r2SCAN+rVV10 predicts that the (0001) surface of Ta4Mo3Te14 (space group P-62c) has a surface energy per unit area of 0.16 J/m2.
r2SCAN gives MgZn5O6 (space group P31m) a K$_0$ of 145 GPa.
HSE06 predicts that Ba6Ge14OsSi9O54 (space group Pm) has a calculated VBM–CBM gap of 2.84 eV.
r2SCAN+rVV10 gives the BaS$_4$W(001) surface (space group Pnma) a surface energy per unit area of 0.27 J/m2.
HSE06 gives AgBeCuSiTe$_4$ (space group I-4) a magnetization M of 0.00 Bohr magnetons per atom.
r2SCAN+rVV10 gives 1T-HfSe$_2$ (space group P-3m1) a magnetization M of 0.00 Bohr magnetons per atom.
r2SCAN+rVV10 gives the NP$_3$Sr$_6$(11-23) surface (space group R-3) a surface energy per unit area of 0.73 J/m2.
r2SCAN gives the CuNiSn$_2$(02-21) surface (space group P-3m1) (nonmagnetic calculation) a surface energy per unit area of 1.19 J/m2.
r2SCAN gives Te$_3$ThTl$_2$ (space group C2/m) a K$_0$ of 27 GPa.
r2SCAN gives IrNiOs (space group Imm2) an average volume per atom of 12.9 Å3/atom.
r2SCAN gives the neutral Se vacancy in Lu$_2$Se$_4$Zn (space group Pnma) a change in total cell magnetization due to one vacancy of 0.00 μB.
r2SCAN gives BC$_{16}$Ga$_{15}$V$_{48}$ (space group Pmm2) a formation enthalpy of -0.49 eV/atom.
r2SCAN+rVV10 predicts that AsGa$_3$InSb$_3$ (space group Pmn2$_1$) has a magnetization M of 0.00 Bohr magnetons per atom.
r2SCAN predicts that the CdGe$_2$NiO$_6$(110) surface (space group C2/c) has a surface energy per unit area of 0.92 J/m2.
r2SCAN gives MgPdTe (space group F-43m) an average volume per atom of 21.4 Å3/atom.
r2SCAN predicts that AgCl$_3$GaH$_2$Si$_3$ (space group P-1) has a D$_{calc}$ of 2.92 g/cm3, an energy above the convex hull of competing phases of 70 meV/atom and a crystal binding energy relative to isolated atoms of 3.30 eV/atom.
HSE06 gives MgO$_8$TiV$_2$ (space group C2/m) a calculated min. direct gap of 3.89 eV, a D$_{calc}$ of 3.45 g/cm3 and an energy above the convex hull of competing phases of 27 meV/atom.
r2SCAN predicts that Mo2CoAs3 (space group P21/m) has an average volume per atom of 15.6 Å3/atom.
r2SCAN predicts that C$_4$NaY$_7$ (space group P-6m2) has a D$_{calc}$ of 4.06 g/cm3, a crystal binding energy relative to isolated atoms of 5.37 eV/atom and a density of states at the Fermi energy of 0.305 per eV per atom.
r2SCAN gives Ti2Fe2CoAl (space group P3m1) a formation enthalpy of -0.38 eV/atom.
the study of adsorption in HSE06+D4 (starting from r2SCAN's structures) gives the corundum-type Lu$_2$S$_3$(0001) surface an adsorption energy E$_{ads}$ of CO calculated using HSE06 with the D4 dispersion correction of -0.22 eV.
r2SCAN predicts that CeO$_8$Th$_3$ (space group R-3m) has an average volume per atom of 14.3 Å3/atom.
r2SCAN+rVV10 gives CsSi$_6$Ta$_{24}$Te$_{24}$ (space group P4/m) a K$_0$ of 27 GPa.
r2SCAN predicts that the (10-11) surface of Li3Ti7Ir7Cu3Ga3Sb4 (space group R3) (remark: may be polar) has a surface energy per unit area of 1.57 J/m2.
HSE06+D3 predicts that neutral V_S in monoclinic TlBi4In6AlS18 (space group Pm, monoclinic) has a change in total cell magnetization due to one vacancy of 0.00 μB.
r2SCAN predicts that Li3AlO3 (space group C2221) has a G-modulus of 66 GPa and a modulus of elasticity in tension of 163 GPa.
r2SCAN gives BaLaO$_8$Y$_4$ (space group Pmc2$_1$) a K$_0$ of 125 GPa.
HSEsol predicts that Hg$_3$Mg$_8$SnTe$_{12}$ (space group Cm) has a magnetization M of 0.00 Bohr magnetons per atom.
r2SCAN gives Mg$_{31}$O$_{40}$RuZn$_8$ (space group P4/mmm) an energy above the convex hull of competing phases of 35 meV/atom.
HSE06 predicts that half-Heusler GePtTi has a calculated min. direct gap of 2.55 eV and a bandgap calculated with spin–orbit coupling (SOC) of 1.52 eV.
r2SCAN with independent particles and HSE06's gap, where absorption reaches 1 per μm gives GeO$_4$Sn (space group Pbcn) (gap: HSE06, wavelength: 589, thickness: 500) (remark: by direct transitions alone, 0.16 eV above the indirect gap) an absorption onset (α = 1 μm⁻¹) of 3.68 eV.
r2SCAN predicts that F$_2$Hg$_3$O$_2$ (space group P4$_2$/mbc) has a formation enthalpy of -0.83 eV/atom.